Calculated properties

| Formula | Case | Functional | Remark | Minimum bond distance r_min(Ti–O) [Å] | Longest Ti–O bond [Å] |
|---|---|---|---|---|---|
| hydroxyl-covered anatase TiO2(001) with a terminal OH density of 4.7 × 10¹⁴ cm⁻² | surface Ti atom (bonded to 6 O; 1.4 Å below the adsorbate-free surface's top heavy atom) beside reacted XeF2 (split into Xe (with no bond to the surface) and 2 × F (on Ti)), coverage 0.78 per nm² | r2SCAN+rVV10 | the real surface's full reconstruction is left out; other products may be lower | 1.82 | 2.21 |